DFT results

When scheelite GdTaO4 is calculated with r2SCAN, the sizes of spin moments (with spin-orbit coupling, Gd) is 6.86 μB.

When Ba2PuO6 (barium plutonium oxide) (C2/m, monoclinic) is calculated with r2SCAN, the sizes of spin moments (with spin-orbit coupling, Pu) is 1.12 μB and the net spin moment (with spin-orbit coupling) is 1.76 μB per formula unit.

We ran r2SCAN on FeCr2Te4 (iron chromium telluride) (C2/m, monoclinic) and found that its sizes of spin moments (with spin-orbit coupling, Fe) is 3.22 μB, its sizes of spin moments (with spin-orbit coupling, Cr) is 3.29 μB and its net spin moment (with spin-orbit coupling) is 9.74 μB per formula unit.

We ran r2SCAN+U on AcMo3(BO3)4 (R32) and found that its sizes of spin moments (with spin-orbit coupling, Mo) is 1.74 μB.

We ran r2SCAN on intermetallic Hf5Co4Zn (P4/mmm, tetragonal) and found that its sizes of spin moments (with spin-orbit coupling, Co) is 1.47 μB.

We ran r2SCAN on Cs3Re2SF10 (I4/mmm, tetragonal) and found that its sizes of spin moments (with spin-orbit coupling, Re) is 0.67 μB.

We ran r2SCAN+rVV10 on GdHAt2 (P63/mmc, hexagonal) and found that its sizes of spin moments (with spin-orbit coupling, Gd) is 6.88 μB.

When Ti3BiH (titanium bismuth hydride) (Pm-3m, cubic) is calculated with r2SCAN, the sizes of spin moments (with spin-orbit coupling, Ti) is 0.36 μB.